Simulation summary

crystal	system	method	remark	result
gaseous ZnEt2(NH3)	name: amminediethylzinc	r2SCAN-D4//ωB97X-D3(BJ)	not checked against measurements	ionisation energy (vertical) 7.56 eV; ionization energy (adiabatic) 6.91 eV
gaseous SeMe(SH)	name: methyl(sulfanyl)selenium	CCSD(T)//ωB97X-D3(BJ)	not checked against measurements	ionisation energy (vertical) 8.93 eV; ionization energy (adiabatic) 8.31 eV; EA_adiab 0.63 eV; anion vertical detachment energy 1.77 eV
gaseous Ir(CO)	name: carbonyliridium	CCSD(T)//ωB97X-D3(BJ)	not checked against measurements	ionisation energy (vertical) 8.74 eV; ionization energy (adiabatic) 8.68 eV
gaseous WF4Cl2	name: dichlorotetrafluorotungsten	r2SCAN-D4//ωB97X-D3(BJ)	not checked against measurements	ionisation energy (vertical) 11.99 eV; ionization energy (adiabatic) 11.04 eV; EA (vertical) 2.99 eV; EA_adiab 3.25 eV; anion vertical detachment energy 3.56 eV
gaseous Si(CF3)Cl2	name: dichloro(trifluoromethyl)silicon	ωB97M-V//ωB97X-D3(BJ)	not checked against measurements	ionisation energy (vertical) 9.28 eV; ionization energy (adiabatic) 8.13 eV; EA (vertical) 2.17 eV; anion vertical detachment energy 3.86 eV
gaseous SnFI2	name: fluorodiiodotin	B2GP-PLYP-D3(BJ)//ωB97X-D3(BJ)	not checked against measurements	ionisation energy (vertical) 8.75 eV; ionization energy (adiabatic) 8.15 eV; EA_adiab 3.94 eV
gaseous GaCl(NH3)	name: amminechlorogallium	ωB97M-V//ωB97X-D3(BJ)	not checked against measurements	ionisation energy (vertical) 8.80 eV; ionization energy (adiabatic) 8.15 eV
gaseous Ta(NMe2)3	name: tris(dimethylamido)tantalum	B2GP-PLYP-D3(BJ)//ωB97X-D3(BJ)	not checked against measurements	ionisation energy (vertical) 4.96 eV; ionization energy (adiabatic) 4.88 eV
gaseous WSF4	name: tetrafluorosulfidotungsten	PBE0-D3(BJ)//ωB97X-D3(BJ)	not checked against measurements	ionisation energy (vertical) 11.63 eV; ionization energy (adiabatic) 10.96 eV; EA (vertical) 1.88 eV; EA_adiab 2.28 eV; anion vertical detachment energy 2.83 eV
gaseous ZnMe(hmds)	name: (bis(trimethylsilyl)amido)(methyl)zinc	PBE0-D3(BJ)//ωB97X-D3(BJ)	not checked against measurements	ionisation energy (vertical) 8.10 eV; ionization energy (adiabatic) 7.72 eV
gaseous CFClBr	name: bromochlorofluoromethyl radical	ωB97M-V//ωB97X-D3(BJ)	not checked against measurements	ionisation energy (vertical) 8.93 eV; EA (vertical) 0.81 eV; EA_adiab 2.21 eV; anion vertical detachment energy 3.43 eV
gaseous MgO	name: magnesium monoxide	B2GP-PLYP-D3(BJ)//ωB97X-D3(BJ)	not checked against measurements	ionisation energy (vertical) 7.70 eV; ionization energy (adiabatic) 7.68 eV; EA_adiab 1.37 eV; anion vertical detachment energy 1.39 eV